Simulation summary

| crystal | symmetry | theory | cell volume per atom [A^3/atom] |
|---|---|---|---|
| monoclinic Ba3ZnO4 | No. 11 | r²SCAN | 18.7 |